DFT results

* orthorhombic CuGaZn$_{3}$ (Cmcm), (110)-oriented surface, 8.1 Å film: DFT-PBEsol theoretical electronic band gap 0.00 eV
* BaAl2Sn2 (P4/nmm), (100) surface, 5.1 Å film: DFT-PBEsol (remark: doubtful) electronic DOS in a window of about ±0.2 eV centered on the Fermi energy 0.466 states/eV per atom
* monoclinic Cd$_{4}$S$_{3}$Se$_{2}$Zn (Cm): DFT (r2SCAN) mean atomic volume 25.4 Å^3/atom
* Ni5InTe (P4/mmm), neutral In vacancy, 28-atom cell, from the pure elements: DFT (r2SCAN) ΔE$_{f}$ 2.58 eV
* rhombohedral Hf$_{3}$Se$_{8}$Zr (R$\bar{3}$m): HSE06+D3(BJ) formation enthalpy -1.53 eV atom⁻¹
* hexagonal Co$_{12}$Hf$_{2}$Si$_{7}$ (P$\bar{6}$), Fe incorporated on the Co sublattice (4-fold site), 1 in 24: DFT-PBEsol total magnetic moment per cell 0.995 Bohr magnetons, maximum site-projected spin moment 0.088 Bohr magnetons
* Hf7Ta (Im-3m): hybrid DFT (HSE06) electronic DOS in a window of about ±0.4 eV centered on the Fermi energy 1.523 states/eV per atom, highest Γ-point phonon frequency of the simulation cell 131.7 cm^-1
* orthorhombic Ca$_{3}$Ge$_{3}$Pd (Cmcm): DFT-PBEsol electronic DOS in a window of about ±0.4 eV centered on the Fermi energy 0.417 states/eV per atom